| Formula | Symmetry | Functional | Bulk modulus [GPa] |
|---|---|---|---|
| orthorhombic Pt-Cu compound Pt3Cu5 | #65 | EAM (force field) | 169 |
| cubic rubidium vanadium nitride (RbVN2) | #227 | hybrid DFT (HSE06) | 119 |
| tetragonal barium strontium iron oxide (BaSrFe2O6) | #123 | PET-OMat-S (machine-learned potential) | 121 |
| orthorhombic Zr3NbCN3 | #38 | hybrid DFT (HSE06) | 274 |